According to TM, the V_F⁰ defect in lacroixite (NaAlPO4F) (48-atom cell, from the pure elements) (remark: doubtful: it includes the strain energy of another functional's geometry) has an energy of formation of 6.86 eV.